DFT results

Formula & System & Functional & Remark & Hf 4f7/2 CLS relative to the substrate component [eV] & Initial-state term of ΔEB(Hf 4f7/2) relative to the substrate line [eV] & Hf 4f7/2 final-state shift vs. the substrate line [eV] \\
\hline
amorphous HfO2 with 6.7 OH groups/nm² & surface Hf atom (bonded to 6 O, and to 2 O of the adsorbate; 3.1 Å below the adsorbate-free surface's top heavy atom) beside reacted tBuCOOH (split into C5H9O2 (on Hf) and H (on O)), adsorbate coverage of 0.84 per nm² & r2SCAN ΔSCF on r2SCAN+rVV10 geometries & its lab check passed, but had no case like this; one small patch, and a learned potential made the glass; other products may be lower; less sure for a transition metal in a compound & 0.41 & 0.36 & 0.05 \\